{"compound": "CdMn2Br6", "system": "sheet", "method": "DFT (r2SCAN)", "largest spin moment on one atom [μB]": 4.624}
{"compound": "MgCoO3", "space_group": "R-3", "method": "r2SCAN+rVV10", "largest spin moment on one atom [μB]": 0.703}
{"compound": "CuZrF6", "space_group": "C2/m", "method": "r2SCAN+D3(BJ)-ATM", "largest spin moment on one atom [μB]": 0.831}
{"compound": "Ca6CoNiMn2O12", "space_group": "R32", "method": "DFT-PBEsol", "remark": "not the ground state", "largest spin moment on one atom [μB]": 2.580, "energy of mixing from Ca3CoMnO6 and Ca3NiMnO6 in the R-3c structure [meV/atom]": 0.360}
{"compound": "Cs2NaVF6", "space_group": "R-3m", "method": "r2SCAN+rVV10", "largest spin moment on one atom [μB]": 1.666}
{"compound": "orthorhombic CuGeO3", "space_group": "Pmma", "method": "r2SCAN+D3(BJ)", "remark": "not the ground state", "largest spin moment on one atom [μB]": 0.713}
{"compound": "Mg5VO6", "space_group": "C2/m", "system": "(010)-oriented surface, 4.5 Å film", "method": "HSEsol", "largest spin moment on one atom [μB]": 1.814}
{"compound": "MnBiVO5", "space_group": "P1", "method": "PBEsol+U", "largest spin moment on one atom [μB]": 4.635}